Computed values

Task: estimate the r2SCAN meta-GGA result for hexagonal Au2 Ga3 Y1 (space group No. 191).
Answer: theoretical band gap 0.00 eV

Task: estimate the HSE06 hybrid DFT result for trigonal P1 Rb2 Sb1 Sn2 (space group No. 156).
Answer: E$_{form}$ -0.33 eV atom⁻¹

Task: estimate the GGA-PBEsol result for orthorhombic Ag1 Au1 Ca2 Te6 Y2 (space group No. 38).
Answer: average volume per atom 28.1 Å³/atom

Task: estimate the GGA-PBEsol result for orthorhombic Ca1 F1 H3 K2 (space group No. 71).
Answer: m$_h$* (harmonic average over directions) 1.551 m_0, G$_H$ 16.55 GPa, VRH Young's modulus 40.71 GPa, Poisson's ratio (Hill) 0.230 and longitudinal wave velocity of the polycrystalline aggregate 5.188 km/s